Bi2GeO5 (Cmc2_1) was studied in DFT (r2SCAN), where its rms displacement along one axis at 298 K (Bi) equals 0.088 Å, its rms displacement along one axis at 298 K (Ge) equals 0.074 Å and its rms displacement along one axis at 298 K (O) equals 0.108 Å.
Ba4Ti3O10 (Fmm2) was studied in DFT (r2SCAN), where its rms displacement along one axis at 298 K (Ba) equals 0.075 Å, its rms displacement along one axis at 298 K (Ti) equals 0.068 Å and its rms displacement along one axis at 298 K (O) equals 0.082 Å.
Within DFT (r2SCAN), Na2Ca3Al2F14 (I213) is found to have a rms displacement along one axis at 298 K (Na) of 0.157 Å, a rms displacement along one axis at 298 K (Ca) of 0.086 Å, a rms displacement along one axis at 298 K (Al) of 0.082 Å and a rms displacement along one axis at 298 K (F) of 0.109 Å.
Within r2SCAN+rVV10, Ba2CaGa2As4 (C2/m) is found to have a rms displacement along one axis at 298 K (Ba) of 0.110 Å, a rms displacement along one axis at 298 K (Ca) of 0.103 Å, a rms displacement along one axis at 298 K (Ga) of 0.101 Å and a rms displacement along one axis at 298 K (As) of 0.098 Å.
Within DFT (r2SCAN), Ca5Pt2 (C2/c) is found to have a rms displacement along one axis at 298 K (Ca) of 0.121 Å and a rms displacement along one axis at 298 K (Pt) of 0.117 Å.
Within DFT (r2SCAN), Zn3BeS4 (R3m) is found to have a rms displacement along one axis at 298 K (Zn) of 0.099 Å, a rms displacement along one axis at 298 K (Be) of 0.101 Å and a rms displacement along one axis at 298 K (S) of 0.086 Å.
Within r2SCAN+U, Ba4Mn3TiO12 (R-3m) is found to have a rms displacement along one axis at 298 K (Ba) of 0.076 Å, a rms displacement along one axis at 298 K (Mn) of 0.056 Å, a rms displacement along one axis at 298 K (Ti) of 0.066 Å and a rms displacement along one axis at 298 K (O) of 0.077 Å.
Within DFT (r2SCAN), BaAl4As2O12 (I4/m) is found to have a rms displacement along one axis at 298 K (Ba) of 0.083 Å, a rms displacement along one axis at 298 K (Al) of 0.057 Å, a rms displacement along one axis at 298 K (As) of 0.049 Å and a rms displacement along one axis at 298 K (O) of 0.064 Å.
Within DFT (r2SCAN), NbSb2 (C2/m) is found to have a rms displacement along one axis at 298 K (Nb) of 0.060 Å and a rms displacement along one axis at 298 K (Sb) of 0.069 Å.
Within DFT (r2SCAN), NH4ZnBP2O8 (P-1) is found to have a rms displacement along one axis at 298 K (N) of 0.149 Å, a rms displacement along one axis at 298 K (H) of 0.213 Å, a rms displacement along one axis at 298 K (Zn) of 0.101 Å, a rms displacement along one axis at 298 K (B) of 0.089 Å, a rms displacement along one axis at 298 K (P) of 0.087 Å and a rms displacement along one axis at 298 K (O) of 0.111 Å.
D024 HfPd3 (P6_3/mmc) was studied in DFT (r2SCAN), where its rms displacement along one axis at 298 K (Hf) equals 0.066 Å and its rms displacement along one axis at 298 K (Pd) equals 0.067 Å.
Within DFT (r2SCAN), ordered Mg0.5Hg0.5S (R3m) is found to have a rms displacement along one axis at 298 K (Mg) of 0.128 Å, a rms displacement along one axis at 298 K (Hg) of 0.178 Å and a rms displacement along one axis at 298 K (S) of 0.129 Å.